First-principles data

Calculations on Ba5Ta4O15 in No. 164 with DFT (LDA) yield a density of 8.34 g/cm³ and an energy above competing phases of -48 meV/atom. With HSEsol, we obtain for Ca7Ag16CuTe16 in No. 8 a density of 6.46 g/cm³ and an energy above competing phases of 19 meV/atom. With r2SCAN+rVV10, we obtain for HgIn4Te3 in No. 164 a density of 6.29 g/cm³, an energy above competing phases of 117 meV/atom, a cohesive energy of 2.57 eV/atom and a states at Fermi level of 0.25 per eV per atom. Calculations on Ca6TiO8 in No. 225 with DFT-r2SCAN yield a density of 3.31 g/cm³, an energy above competing phases of 15 meV/atom and a cohesive energy of 5.94 eV/atom. With DFT-r2SCAN, we obtain for Sc3Sb2S in Immm a density of 4.97 g/cm³, an energy above competing phases of 70 meV/atom, a cohesive energy of 4.75 eV/atom and a states at Fermi level of 0.38 per eV per atom. With DFT-r2SCAN, we obtain for RaGe7N10 in No. 7 a density of 5.78 g/cm³, an energy above competing phases of 21 meV/atom and a cohesive energy of 4.54 eV/atom. In the lab, Ag4HgGe2S7 (Cc) shows a density of 5.321 g/cm³ (monoclinic, X-ray density). With r2SCAN+rVV10, we obtain for Ag4HgGe2S7 in Cc a density of 5.36 g/cm³, an energy above competing phases of 4 meV/atom and a cohesive energy of 3.36 eV/atom. With r2SCAN+rVV10, we obtain for hexagonal GdInO3 a density of 7.45 g/cm³, an energy above competing phases of -5 meV/atom and a cohesive energy of 5.94 eV/atom.